Computed values

Formula & Space group & Functional & Volume [Å³ per atom] \\
\hline
Na3OsN3 (sodium osmium nitride) & Cmc2_1 & DFT (r2SCAN) & 14.9 \\
PbMgO3 (lead magnesium oxide) & R-3 & DFT (r2SCAN) & 12.2 \\